RbKPdTe2 (space group Pmmn) by r²SCAN+rVV10 → εs 10
Bi2InS4Cl (space group C2/m), pair: Cl S by a learned potential → energy change ΔE for the most favourable interchange of two atoms with a machine-learned force field 0.83 eV, MLIP energy difference (most favourable other ordered configuration in a small cell minus this one) 81 meV/atom
Cs2NaBiBr6 (cesium sodium bismuth bromide) (space group I4/m) by r²SCAN+rVV10 → atomic volume 36 Å^3/atom
TiO(SO4) (space group P4/n) by r²SCAN+rVV10 → E_f -2.2 eV per atom [observed: TiO(SO4) (phase not stated): formation enthalpy -1637 kJ/mol (298 K)]
LiCePd6 (space group Fm-3m) by DFT (r2SCAN) → net magnetic moment μ 0.0 μ_B/atom
PdAsSe (space group P213) by DFT-PBEsol → coherence length ξ of the defect-free superconductor 452 nm, twice the first moment of the Eliashberg function α²F(ω) 164 meV², clean-limit London penetration depth 64 nm, Allen–Dynes logarithmic average frequency 15.6 meV
NaHfF5 (sodium hafnium fluoride) (space group R-3) by DFT (r2SCAN) → εs 8
SrAlSiH (space group P3m1) by r²SCAN+rVV10, averaged at 300 K → average hole effective mass 0.66 m₀
SrPd2Ge2 (strontium palladium germanide) (space group I4/mmm) by DFT (r2SCAN) → electrical resistivity of a square nanowire 8 nm wide at 300 K (r2SCAN) 35.5 μΩ-cm
Y2RuI2 (yttrium ruthenium iodide) (space group P-3m1) by r²SCAN+rVV10 → calculated E_gap 0.0 eV
BaCd5 intermetallic (space group P6/mmm) by DFT-PBEsol → atomic volume 25 Å^3/atom
CdF2·2H2O (space group C2/m) by r²SCAN+D4 → E_f -1.5 eV per atom
Pt3Bi2 intermetallic (space group P-6m2) by r²SCAN+rVV10 → E_f 0.0 eV per atom
YPt2In intermetallic (space group Fm-3m) by PBEsol, harmonic → minimum PBEsol ω_opt at Γ (< 0 if imaginary) 56 cm-1, GGA-PBEsol frequency of the top Gamma-point phonon excluding the LO shift 181 cm-1, PBEsol frequency of the softest cell-doubling mode (negative values denote imaginary modes) 8 cm-1, largest-magnitude imaginary phonon wavenumber from PBEsol (written as a negative number, 0 if there is none) -31 cm-1, maximum phonon frequency (PBEsol) 197 cm-1
KCaBN2 (space group I4mm) by DFT (r2SCAN) → E_f -0.9 eV per atom
CsSnIBr2 (space group P4/mbm) by DFT (r2SCAN) → ε_inf 6.50
NaYO2 (space group R-3m), temperature: 300, mass of: Na, mass: 39.1 by Boltzmann equation in PET-MAD, on a structure that the potential relaxed and DFT didn't, with Na's mass set to 39.1 → mean phonon thermal conductivity at 300 K from ML-potential Boltzmann transport with mass substitution on one element 7.02 W/m-K, largest eigenvalue of the κl tensor at 300 K (Peierls–Boltzmann equation, machine-learned force field, mass of one species rescaled) 8.79 W/m-K, smallest eigenvalue of κ_lat (MLIP, phonon BTE, T = 300 K, one element's mass altered) 3.47 W/m-K, κL,max/κL,min at 300 K with the mass of one element altered (MLIP, BTE) 2.54, average isotopically pure lattice thermal conductivity at 300 K (BTE, machine-learning potential, atomic mass of one element changed) 7.02 W/m-K, phonon ⟨Γ/ω⟩ at 300 K (MLIP, BTE, modified mass for one element) 2.2 %
C3N4 (space group P-6m2) by r²SCAN+rVV10 with independent particles and HSE06's gap, at 589 nm → refractive-index anisotropy Δn at 589 nm (when below the direct energy gap) 0.770, sub-direct-gap refractive index n(589 nm) 2.19
Rh2BeSi (rhodium beryllium silicide) (space group Fm-3m) by DFT (r2SCAN) → atomic volume 12 Å^3/atom
LiY2AgS4 (space group P2/m) by DFT (r2SCAN) → atomic volume 21 Å^3/atom
TiCrB4 (titanium chromium boride) (space group Immm) by DFT (r2SCAN) → highest zone-centre vibrational wavenumber excluding the longitudinal-optical (LO) shift 916 cm-1, lowest optical phonon frequency 274 cm-1, RMS phonon frequency 571 cm-1
SrGeP2Se6 (space group P2_1) by r²SCAN+rVV10 → E_f -0.6 eV per atom
GeSb (space group P-3m1) by r²SCAN+rVV10 → fraction of incident solar radiation absorbed by a flat surface 9 %, plasmonic figure of merit −ε′/ε″ at 633 nm 2.58, reflectance (633 nm) 90 %, daylight transmittance at a film thickness of 10 nm 13 %, polarization-dependent reflectance difference (633 nm) 1 points, imaginary part of the interband dielectric function averaged over 800–2500 nm 105.6
AgI-IV by G0W0 with spin-orbit coupling → calculated E_gap 2.5 eV [observed: AgI (phase not stated): band gap 2.8 eV (298 K)]
NaLa5Ti5O18 (sodium lanthanum titanium oxide) (space group R3) by DFT (r2SCAN) → bulk modulus B0 169 GPa
K2PdBr6 (potassium palladium bromide) (space group Fm-3m) by rev-vdW-DF2 → calculated E_gap 0.2 eV
NaZnP (space group Pnma) by a calculation of effective masses (r²SCAN on HSE06+D3's structure, without spin-orbit coupling) → average hole effective mass 0.79 m₀, conduction-band density of states effective mass 1.10 m₀, effective electron mass mn* in the direction of lowest mass 0.35 m₀, maximum directional electron effective mass 1.15 m₀, CB to CB+1 separation ΔE at the CBM k-point 0.00 eV, hole DOS mass 1.43 m₀
Ca2ZnWN4 (calcium zinc tungsten nitride) (space group I-4) by an independent-particle absorption spectrum (r²SCAN, shifted to HSE06's gap) → Δn at 589 nm 0.001, optical constant n at 589 nm 2.43, calculated offset of the absorption edge above Eg 0.32 eV
Li4H (lithium hydride) (space group P-3m1) by r²SCAN+rVV10 → E_f -0.1 eV per atom
CaPb2F6 (space group Immm) by DFT-PBEsol → ρ_calc 6.63 g/cc
LaMgAsI2 (space group P2/m) by G0W0 with spin-orbit coupling → calculated E_gap 1.8 eV
LuZrGe (space group P4/nmm) by DFT (r2SCAN) → calculated E_gap 0.0 eV